Simulation summary

According to DFT-r2SCAN, the (010) facet of monoclinic Ag2HgGeSSe3 (Cm, no. 8) (thickness t = 12.4 Å) has a γ_surf of 0.32 J m⁻².

At the DFT-r2SCAN level, W2MoVTe8 (P3m1) shows a maximum site-projected spin moment of 1.242 μ_B.

At the DFT-HSE06 level, the neutral Ar_{i} defect in monoclinic KNaIn2I4 (P2/m, no. 10) (32-atom supercell) shows a maximum host-atom displacement Δr_max of 2.798 Å.

According to HISS, the Si_{Sb} defect in hexagonal Hf5CuSb3 (P63/mcm, no. 193) (site fraction 1/12) has a density of states within about 0.4 eV of the Fermi energy of 0.427 states/eV per atom.

According to DFT-r2SCAN, the (10-10) surface of Co5Al (P-62m) (3.7 Å film) has a work function φ of 4.54 eV.

At the DFT-r2SCAN level, the C_{N} defect (site 1 of 4) in orthorhombic Sc7AlN8 (Pmmm, no. 47) (site fraction 1/16) shows an energy of substitution of 4.08 eV.

At the PET-OMAD-S (machine-learned potential) level, the (100) surface of V8Ir (I4/mmm) (17.8 Å film) shows a γ_surf of 3.05 J m⁻².

At the DFT-PBEsol level, the (100) surface of Sr2In3Bi2 (C2/m) (16.8 Å film) shows a work function φ of 3.62 eV.